{"compound": "GaN", "system": "gallium vacancy, charge 0, spin 3/2, about C3v symmetry, nucleus: Ga with 4 N at 1.94 to 1.96 Å, 4.93 Å from the atom with the most spin", "method": "PBEsol on HSE06 geometries", "quadrupole coupling eQVzz/h of ⁶⁹Ga [MHz]": 3.24, "net spin on the atom (in its Voronoi cell) [electrons]": -0.001}